Formula & Symmetry & Case & Method & DOS within ~0.2 eV of E$_F$ [states/eV per atom] & Average band velocity magnitude at E$_F$ [10⁵ m/s] & Strain energy [meV atom⁻¹] & Axial stress under uniaxial loading (tensile positive) [GPa] \\
\hline
Ag & Im-3m & uniaxial ε_[001] = +3.6%, ε$_⊥$ = 0 & r2SCAN+D3(BJ) & 0.270 & 14.45 & 4.386 & 2.880 \\